Computed values

We ran B3LYP-D4/C-PCM with no outer waters on aqueous [TeO2(C2H3O2)(OH)3]²⁻ (octahedral, singlet, ligand bound by 1 carboxyl O; ligand, in any protonation state: acetate) and found that its bond length from Te to the ligand's carboxyl O is 2.334 Å, its bond length from Te to oxo is 1.864 Å, its shortest bond length from Te to hydroxide is 1.999 Å and its longest bond length from Te to hydroxide is 2.027 Å.